With r²SCAN, we obtain for Ba3Zn2Ga4 (Cmmm) (spin-orbit: if heavy) a logarithmic average phonon frequency ω_log in r2SCAN, including any spin-orbit correction of 10.0 meV, a clean-limit London penetration depth (r2SCAN, with any spin-orbit correction) of 77 nm, a ξ_clean (r²SCAN, incl. spin-orbit coupling correction, if any) of 186 nm, a relative width of the superconducting gap distribution on the Fermi surface in r2SCAN, with any spin-orbit coupling correction of 67 % and a product λ⟨ω²⟩ of EPC constant and mean square phonon frequency in r2SCAN, with any SOC correction of 92 meV².
Calculations on YAgO2 (R-3m) with HSE yield an atomic volume of 16.5 A^3/atom.
With r²SCAN+rVV10, we obtain for K2Li2Ba4Ag4Po3Te9 (Pmm2, No. 25) a formation enthalpy of -1.08 eV per atom.
Calculations on Nd2WO6 (neodymium oxytungstate) (P212121, No. 19) with r²SCAN+U yield a formation enthalpy of -3.22 eV per atom. When Nd2WO6 (C2/c) is measured, the formation enthalpy is -2831 kJ/mol.
Calculations on BeAl2GeN4 (I-4, No. 82) with r²SCAN yield a formation enthalpy of -1.16 eV per atom.
Calculations on WO2 (tungsten dioxide) (P63/mmc, No. 194) with HSE yield a calculated smallest valence-to-conduction band separation at the same k-point of 2.29 eV.
Calculations on the tantalum tungsten boride Ta3W2B12 (R-3m, No. 166) with r²SCAN, harmonic yield a min. optical phonon freq. at Γ (DFT-r2SCAN, neg. if imag.) of 135 1/cm, a highest Γ-point phonon frequency without LO-TO splitting (r2SCAN) of 912 1/cm, a softest cell-doubling zone-boundary phonon in r2SCAN (imaginary frequencies given as negative) of 86 1/cm, a r2SCAN imaginary soft-mode frequency (most negative value, 0 if none) of 0 1/cm, a maximum phonon wavenumber at the r2SCAN level of 929 1/cm and a r²SCAN mean phonon frequency of 505 1/cm.
Calculations on Al(SeO4)F (C2/c, No. 15) with HSE yield a calculated smallest valence-to-conduction band separation at the same k-point of 5.89 eV, a crystallographic density Dx of 3.70 g/cm^3 and a signed distance to the hull of all other phases (positive above) of -1 meV atom⁻¹.
Calculations on the molybdenum silicide MoSi (P-6m2, No. 187) with r²SCAN yield an rms Fermi velocity of 4.80 10⁵ m/s, an ωp (E ∥ a) of 3.75 eV, a plasma frequency along the b axis of 3.75 eV and an ωp (E ∥ c) of 4.11 eV.
Calculations on Li2BeGeS4 (Pna21) with r²SCAN yield a formation enthalpy of -1.08 eV per atom.
Calculations on Cs4Hg3ZnGa4Te12 (C2/c) with r²SCAN yield a net spin moment of 0.00 μB/atom.
With HSE06 with independent particles, at long wavelengths, we obtain for the cesium magnesium titanium bromide Cs3MgTiBr9 (P6322, No. 182) (wavelength: 589) a n(0) (HSE06, IPA) of 1.89 and a long-wavelength birefringence in the independent-particle approximation with HSE06 bands of 0.001.
With r²SCAN+rVV10, we obtain for tsumoite (bismuth monotelluride) a width of the hyperbolic energy window of 0.00 eV, a chroma √(a*² + b*²) of 4, a L* of 87, a CIE a* of -1, a colour coordinate b* of -4 and a solar absorptance αs (flat surface) of 37 %.
Calculations on BaSbF5 (Pbcm, No. 57) with r²SCAN+rVV10 yield a shear modulus of 19 GPa and a Young's modulus E of 48 GPa.
Calculations on the dysprosium aluminum boride DyAlB4 (Cmmm, No. 65) with r²SCAN yield an atomic volume of 10.1 A^3/atom.
Calculations on RaAu2SnS4 (I222) with r²SCAN yield a shear modulus of 11 GPa and a Young's modulus E of 29 GPa.